Simulation summary

We ran r²SCAN on Zn4InSn in F-43m and found that its DOS at EF with SOC is 0.39 per eV per atom.
We ran r²SCAN on YAuZnGa2 in I-4m2, no. 119 and found that its Fermi-level DOS projected onto Y 4d orbitals (per eV per Y atom) is 0.66, its Fermi-level DOS projected onto Au 5d orbitals (per eV per Au atom) is 0.088, its Fermi-level DOS projected onto Zn 3d orbitals (per eV per Zn atom) is 0.013, its Fermi-level DOS projected onto Ga 4s orbitals (per eV per Ga atom) is 0.039 and its Fermi-level DOS projected onto Ga 4p orbitals (per eV per Ga atom) is 0.30.
We ran r²SCAN on Ba2CaPt4In3 in P-4m2, no. 115 and found that its principal EFG component Vzz at the Ba site is -4.60 ×10²¹ V/m², its EFG asymmetry parameter η at the Ba site is 0.36, its absolute value of the nuclear quadrupole coupling constant of barium is 26.3 MHz, its maximum barium nuclear quadrupole resonance (NQR) frequency is 13.4 MHz, its principal EFG component Vzz at the Ca site is 2.97 ×10²¹ V/m² and its EFG asymmetry parameter η at the Ca site is 0.00.
When Ti2Rh3Ir3 in Pmmm, no. 47 is calculated with r²SCAN, the resistivity–mean free path product along the worst axis is 8.49 ×10⁻¹⁶ Ω m².
We ran r²SCAN on Tm6Ni2Ga in Immm, no. 71 and found that its reflectance at a wavelength of 450 nm is 50 %, its reflectance at a wavelength of 550 nm is 56 %, its reflectance at a wavelength of 633 nm is 57 % and its reflectance at a wavelength of 650 nm is 57 %.
We ran HSE06 on tribarium dinitride in P-3m1, no. 164 and found that its theoretical band-gap energy is 0.00 eV.
When SrMg2Ge in P4/nmm, no. 129 is calculated with r²SCAN, the dip position in the reflection spectrum is 740 nm and the reflectivity at the dip is 41 %.
We ran r2SCAN+rVV10 shifted to the HSE06 gap on Cs3La2CeSe6 in C2/m, no. 12 and found that its photon energy hν at the 1 per micron onset of direct absorption is 3.25 eV, its theoretical offset of the absorption onset above the band gap is 0.37 eV, its photon energy hν at the 10 per micron onset of direct absorption is 4.98 eV, its linear absorption coefficient (direct transitions, 589 nm) is 0.00 per μm and its limiting efficiency of a 0.5-micrometre-thick solar cell based on the direct absorption spectrum is 1.0 %.